| Formula | Symmetry | Method | Remark | Result |
|---|---|---|---|---|
| ZnSe (zinc selenide) | R3m | DFT-r2SCAN | signs depend on the cell's orientation | Pockels coefficient (r33) -2.75 pm/V; Pockels coefficient (r13) 1.29 pm/V; Pockels coefficient (r51) 1.26 pm/V; Pockels coefficient (r22) -0.67 pm/V |
| half-Heusler ThRhSb | - | r2SCAN and r2SCAN+rVV10 | signs depend on the cell's orientation | Pockels coefficient (r41) -0.83 pm/V |
| Ag2Al2TeS3 | C2 | DFT-r2SCAN | signs depend on the cell's orientation | Pockels coefficient (r12) -0.72 pm/V; Pockels coefficient (r61) -0.27 pm/V |
| SrCa(O2)2 | C2 | DFT-r2SCAN | signs depend on the cell's orientation | Pockels coefficient (r32) 0.55 pm/V; Pockels coefficient (r43) 0.52 pm/V; Pockels coefficient (r63) -0.49 pm/V; Pockels coefficient (r52) -0.39 pm/V; Pockels coefficient (r22) -0.23 pm/V; Pockels coefficient (r41) -0.21 pm/V |
| CsNdP4O12 (cesium neodymium tetraphosphate) | P2_1 | DFT-r2SCAN | signs depend on the cell's orientation | Pockels coefficient (r43) -1.33 pm/V; Pockels coefficient (r32) -0.71 pm/V; Pockels coefficient (r22) 0.36 pm/V; Pockels coefficient (r12) 0.19 pm/V; Pockels coefficient (r63) -0.16 pm/V; Pockels coefficient (r41) -0.16 pm/V |
| AgBC4N4 (silver tetracyanoborate) | P-43m | DFT-r2SCAN | signs depend on the cell's orientation | Pockels coefficient (r41) 0.36 pm/V |
| AgGaSnSe4 | I-4 | r2SCAN and r2SCAN+rVV10 | signs depend on the cell's orientation | Pockels coefficient (r41) -5.61 pm/V; Pockels coefficient (r63) -4.23 pm/V; Pockels coefficient (r13) 1.22 pm/V; Pockels coefficient (r51) 0.78 pm/V |
| Zn3(BO3)(PO4) | Cm | DFT-r2SCAN | signs depend on the cell's orientation | Pockels coefficient (r62) 1.09 pm/V; Pockels coefficient (r31) -0.59 pm/V; Pockels coefficient (r53) -0.59 pm/V; Pockels coefficient (r23) -0.57 pm/V; Pockels coefficient (r11) 0.54 pm/V; Pockels coefficient (r33) -0.38 pm/V |
| Nb2RuPdSn2 | I-42d | DFT-r2SCAN | signs depend on the cell's orientation | Pockels coefficient (r63) 2.61 pm/V; Pockels coefficient (r41) 2.42 pm/V |
| MoO3 (molybdenum(VI) oxide) | Pc | r2SCAN and r2SCAN+rVV10 | signs depend on the cell's orientation | Pockels coefficient (r11) -33.9 pm/V; Pockels coefficient (r42) 27.2 pm/V; Pockels coefficient (r33) 27.0 pm/V; Pockels coefficient (r23) 18.3 pm/V; Pockels coefficient (r13) -7.55 pm/V; Pockels coefficient (r31) 5.36 pm/V |
| monoclinic Cu2SiS3 | - | DFT-r2SCAN | signs depend on the cell's orientation | Pockels coefficient (r51) 0.98 pm/V; Pockels coefficient (r13) 0.81 pm/V; Pockels coefficient (r33) 0.65 pm/V; Pockels coefficient (r53) 0.30 pm/V |
| SrIn(BF4)F2 | P1 | r2SCAN and r2SCAN+rVV10 | signs depend on the cell's orientation | Pockels coefficient (r11) -4.09 pm/V; Pockels coefficient (r12) -1.90 pm/V; Pockels coefficient (r61) 1.66 pm/V; Pockels coefficient (r23) -1.39 pm/V; Pockels coefficient (r31) -0.97 pm/V; Pockels coefficient (r13) -0.95 pm/V |
| KLaSiS4 | P21 | r2SCAN and r2SCAN+rVV10 | signs depend on the cell's orientation | Pockels coefficient (r41) 0.11 pm/V; Pockels coefficient (r63) -0.03 pm/V |
| WMoSeS3 | P3m1 | r2SCAN and r2SCAN+rVV10 | signs depend on the cell's orientation | Pockels coefficient (r33) -0.19 pm/V; Pockels coefficient (r22) 0.07 pm/V; Pockels coefficient (r51) -0.06 pm/V; Pockels coefficient (r13) -0.03 pm/V |
| ScAl7N8 | Cm | DFT-r2SCAN | signs depend on the cell's orientation | Pockels coefficient (r11) 1.42 pm/V; Pockels coefficient (r23) -0.97 pm/V; Pockels coefficient (r42) -0.97 pm/V; Pockels coefficient (r33) 0.95 pm/V; Pockels coefficient (r21) -0.12 pm/V; Pockels coefficient (r31) -0.09 pm/V |
| RhSbS | P2_13 | DFT-r2SCAN | signs depend on the cell's orientation | Pockels coefficient (r41) 0.66 pm/V |